Simulation summary

| crystal | symmetry | case | theory | result |
|---|---|---|---|---|
| PtPd3Mo4 | Fmm2 | - | MACE-MPA-0 (machine-learned potential) | frequency of the lowest Γ-point optical mode (negative values denote imaginary frequencies) 81.75 1/cm |
| TaNb5C6 | Amm2 | - | PET-OMat-S (machine-learned potential) | frequency of the lowest Γ-point optical mode (negative values denote imaginary frequencies) 71.35 1/cm |
| C6H8Cl2N2Ni | P2/c | - | r2SCAN+rVV10 | frequency of the lowest Γ-point optical mode (negative values denote imaginary frequencies) 33.67 1/cm |
| C6Cl4S4 | P21/c | - | r2SCAN+D3(BJ) | frequency of the lowest Γ-point optical mode (negative values denote imaginary frequencies) 24.76 1/cm |
| Cu5Ag4 | I4/m | - | EAM (force field) | frequency of the lowest Γ-point optical mode (negative values denote imaginary frequencies) -36.25 1/cm |
| orthorhombic FeSe2 | - | - | WC | frequency of the lowest Γ-point optical mode (negative values denote imaginary frequencies) 144.9 1/cm |
| CoCrMn3Ge3 | P6322 | - | MACE-MPA-0 (machine-learned potential) | frequency of the lowest Γ-point optical mode (negative values denote imaginary frequencies) 82.44 1/cm |
| Sn2Mo | Fddd | - | PBEsol | frequency of the lowest Γ-point optical mode (negative values denote imaginary frequencies) 73.31 1/cm |
| Zn3Ni4Mg | P4/mmm | - | HSE06 | frequency of the lowest Γ-point optical mode (negative values denote imaginary frequencies) 128.8 1/cm |
| Ga3AuSc3Ge2 | P-62m | - | PBEsol | frequency of the lowest Γ-point optical mode (negative values denote imaginary frequencies) 42.40 1/cm |
| SrSi2-type BaSi2 | - | under biaxial strain of -1.5% in the (001) plane | SevenNet-0 (machine-learned potential) | frequency of the lowest Γ-point optical mode (negative values denote imaginary frequencies) 34.51 1/cm |
| AlLiS2 | I-42d | - | vdW-DF3-opt1 | frequency of the lowest Γ-point optical mode (negative values denote imaginary frequencies) 129.1 1/cm |
| Sn8AuNi7 | P-3m1 | - | SevenNet-0 (machine-learned potential) | frequency of the lowest Γ-point optical mode (negative values denote imaginary frequencies) 30.44 1/cm |
| Ge5C3 | P-4m2 | - | PBEsol | frequency of the lowest Γ-point optical mode (negative values denote imaginary frequencies) -669.0 1/cm; reflectance at 589 nm 35.50 %; optical constant n at 589 nm 2.910; extinction coefficient at 589 nm 1.661; optical constant n at 193 nm 1.245; extinction coefficient at 193 nm 2.720 |
| CdSr2H6 | I4/mmm | - | WC | frequency of the lowest Γ-point optical mode (negative values denote imaginary frequencies) 40.08 1/cm |
| AlAg6Ni | P4/mmm | - | PBEsol | frequency of the lowest Γ-point optical mode (negative values denote imaginary frequencies) 87.28 1/cm |